Computed values

Q: What does RPBE give for a Si dangling bond (backed by three C) near the interface of SiO2 on 4H-SiC(1-100) (0.2 Å into the 4H-SiC from interface 1, total charge 0, reaction: Si• + H2 → Si-H + H) (remark: one path at one site in one model; the same calculation in HSE06 missed its lab check)?
A: The IS energy referenced to the separated reactants, neutral dangling bond and gas-phase H2 is 0.14 eV and the reaction energy ΔEr with non-interacting reactants and non-interacting products is 0.91 eV.